Computed values

Calculations on CCO(a) → CO(a) + C(a) on the rhodium (111) surface with RPBE//rev-vdW-DF2 yield an activation energy from the adsorbed reactant of 0.60 eV.
Calculations on the dissociation of adsorbed RuO₂ into adsorbed RuO and O on O-precovered Ru(0001) (3.9 O atoms per nm²) (lateral cell area: 1.02 nm²) with optB88-vdW//rev-vdW-DF2 (remark: the same calculation in rev-vdW-DF2 missed its lab check on clean surfaces' barriers; the layer rearranges into a higher form than its reference, and a lower one may exist) yield an activation energy from the adsorbed reactant of 0.50 eV and a reverse barrier referenced to the products adsorbed separately of 0.27 eV.
With rev-vdW-DF2, we obtain for the reaction MoOCl* → MoCl* + O* on Mo(110) precovered with 10.7 O per nm² (1.12 nm² cell) (remark: this method missed its lab check on clean surfaces' barriers; the layer rearranges into a higher form than its reference, and a lower one may exist; the layer has a lower arrangement that the search missed; the barrier may be too high, as the path starts above the reactants' lowest state; the saddle has no imaginary mode on a rigid slab) an activation energy from the adsorbed reactant of 1.17 eV.
Calculations on the formation of SiBrCl₂* and an adsorbed chlorine atom from SiBrCl₃* on silicon-terminated C49-type TiSi₂(021) (Miller indices for a < c < b) with optB88-vdW//rev-vdW-DF2 (remark: the same calculation in rev-vdW-DF2 missed its lab check) yield an activation energy from the adsorbed reactant of 0.62 eV and a transition-state level on the energy profile, with the gas-phase reactant as zero of 0.13 eV.
Calculations on the loss of one H atom from adsorbed COH to the Al/Sc-terminated Al₃Sc(111) surface, leaving CO* and H* with rev-vdW-DF2 (remark: this method missed its lab check) yield an activation energy from the adsorbed reactant of 0.55 eV.
Calculations on the reaction Al(CH3CH(CH3)O)Cl2* → Al(CH3CH(CH3)O)Cl* + Cl* on Al-terminated Al3Ti(110) with RPBE//rev-vdW-DF2 yield an activation energy from the adsorbed reactant of 0.24 eV and a transition-state level on the energy profile, with the gas-phase reactant as zero of -1.23 eV.
With rev-vdW-DF2, we obtain for the reaction Ni(acac)2* → Ni(CH3C(O)CC(CH3)O)(acac)* + H* on Al/Ni-terminated NiAl(110) precovered with 1.2 acac per nm² (1.64 nm² cell, acac: acetylacetonate) (remark: this method missed its lab check on clean surfaces' barriers) an activation energy from the adsorbed reactant of 1.59 eV and a ΔETS relative to the clean surface (gas-phase reference for both) of -0.15 eV.
Calculations on SiClCH₂CHCH₂(ads) → CH₂CHCH₂(ads) + SiCl(ads) on CoSi₂(111) with Si termination with RPBE//rev-vdW-DF2 yield an activation energy from the adsorbed reactant of 0.90 eV.